Simulation summary

compound & symmetry & case & method & result \\
\hline
LiAuSn & P63/mmc & Cd substituting for Au, 16.7% Cd & PBE & electronic density of states near the Fermi level (within about 0.4 eV) 0.283 states/eV per atom \\
Fe6Ge6Ti & P6/mmm, No. 191 & germanium-site silicon (site 1 of 3), 5.56% Si substitution & PBE & electronic density of states near the Fermi level (within about 0.4 eV) 0.915 states/eV per atom; electron spin polarization in an energy window around EF -22.32 %; total spin moment ms of the cell 29.69 μ_B; largest atomic spin magnetic moment 1.666 μ_B \\
Cd4Se3S & Pm-3m & - & r²SCAN & electronic density of states near the Fermi level (within about 0.4 eV) 0.067 states/eV per atom \\
ordered Ta0.6Nb0.4N & Amm2, No. 38 & nitrogen-site sulfur (site 2 of 5), 20% S substitution & LAK & electronic density of states near the Fermi level (within about 0.4 eV) 0.213 states/eV per atom \\
Si4TaTi3 & Pmmm, No. 47 & titanium-site hafnium (site 2 of 3), 16.7% Hf substitution & PBEsol & electronic density of states near the Fermi level (within about 0.4 eV) 0.571 states/eV per atom \\
MoS2Se2Ta & P-6m2, No. 187 & tantalum-site iron, on 1 of 4 sublattice sites & rev-vdW-DF2 & electronic density of states near the Fermi level (within about 0.4 eV) 0.282 states/eV per atom \\
Hf2Si8TiZr & Pm, No. 6 & silicon-site gallium (site 6 of 8), on 1 of 16 sublattice sites & LDA & electronic density of states near the Fermi level (within about 0.4 eV) 0.222 states/eV per atom \\
MoSTe3V & P3m1, No. 156 & tellurium-site iodine (site 2 of 3), on 1 of 12 sublattice sites & vdW-DF-cx & electronic density of states near the Fermi level (within about 0.4 eV) 0.364 states/eV per atom; electron spin polarization in an energy window around EF -28.05 %; total spin moment ms of the cell 2.9 μ_B; largest atomic spin magnetic moment 0.769 μ_B \\